Calculated properties

BiLaCaSrO₆ (#7), (101̄)-oriented surface, top layer O, then O and O | r²SCAN | averaged surface energy E_surf: 1.14 J m-2 | average tensile surface stress (τ11 + τ22)/2: 1.1 N/m
In₉Ni₄Pr₁₁ (#65), (110)-oriented surface, top layer a half-occupied layer of Pr, then PrIn | r²SCAN | surface energy: 0.93 J m-2
TiSr₆O₈ (#225), cobalt at the titanium position (Co_{Ti}), under the most favorable growth conditions for the defect | r2SCAN with HSE06 band edges (remark: further charges may be stable) | ΔEf(q = -3) with the Fermi energy at the VBM: 10.18 eV
ordered Na₀.₅Li₀.₅BNH₅ (#2), sulfur at the nitrogen position (S_{N}), 2i, frac. coords. 0.11 0.76 0.14, atomic μ fixed by the host's decomposition phases | r2SCAN with HSE06 band edges | defect formation energy at mid-gap: 2.59 eV